Computed values

When RaMgBiH [P3m1] is calculated with r2SCAN+SOC, the harmonic average of the effective mass of holes over crystal directions is 0.247 mₑ. When Be₂Cd₃STe₄ [R3m] is calculated with AM05, the harmonic average of the effective mass of holes over crystal directions is 0.224 mₑ. We ran mBEEF on K2CdSnS4 [I-4] and found that its harmonic average of the effective mass of holes over crystal directions is 1.083 mₑ. When Sn₂SiS₃Se₃ [P3m1] is calculated with r2SCAN+D3(BJ)-ATM, the harmonic average of the effective mass of holes over crystal directions is 0.565 mₑ. When Rb₂HgSe [Fm3̄m] is calculated with r2SCAN, the harmonic average of the effective mass of holes over crystal directions is 0.821 mₑ. When AlGaSeS [Pm] is calculated with r2SCAN+D3(BJ), the harmonic average of the effective mass of holes over crystal directions is 0.477 mₑ, the largest normal-mode wavenumber at the simulation cell's Brillouin-zone center is 434.8 1/cm and the energy relative to the composition-weighted average of Ga₂SeS and Al₂SeS in their P2/m forms is -23.47 meV/atom. When HfSi₃C₄ [Amm2] is calculated with MVS, the harmonic average of the effective mass of holes over crystal directions is 1.462 mₑ. We ran rev-vdW-DF2 on InGaS₂ [Cm] and found that its harmonic average of the effective mass of holes over crystal directions is 0.393 mₑ, its modulus of rigidity (Hill average) is 21.41 GPa, its VRH-averaged elastic modulus E is 52.79 GPa and its ν_H is 0.233.